DFT-PBEsol gives Ta3Au2 (#139) (remark: doubtful: it relaxed to a cell whose proportions differ from the given one's by over 8%) a stiffness matrix element C33 of 318.4 GPa, a stiffness matrix element C44 of 95.68 GPa, a Poisson's ratio (Voigt–Reuss–Hill average) of 0.342, a longitudinal sound speed in the polycrystalline material of 4.202 km s⁻¹, an isotropic aggregate VS of 2.059 km s⁻¹ and a Debye characteristic temperature from elastic data of 266.5 K.

DFT-PBEsol predicts that Mg3Pd2Ag3 (#189) has a stiffness matrix element C33 of 104.0 GPa, a stiffness matrix element C44 of 38.29 GPa, a Poisson's ratio (Voigt–Reuss–Hill average) of 0.337, a longitudinal sound speed in the polycrystalline material of 4.218 km s⁻¹, an isotropic aggregate VS of 2.092 km s⁻¹ and a Debye characteristic temperature from elastic data of 273.0 K.

DFT-PBEsol predicts that Ni5Si (#189) has a stiffness matrix element C33 of 409.5 GPa, a stiffness matrix element C44 of 61.24 GPa, a Poisson's ratio (Voigt–Reuss–Hill average) of 0.352, a longitudinal sound speed in the polycrystalline material of 6.329 km s⁻¹, an isotropic aggregate VS of 3.022 km s⁻¹ and a Debye characteristic temperature from elastic data of 464.4 K.

DFT-PBEsol gives NbVInC (P-3m1) a stiffness matrix element C33 of 275.0 GPa, a stiffness matrix element C44 of 109.5 GPa and a Poisson's ratio (Voigt–Reuss–Hill average) of 0.240.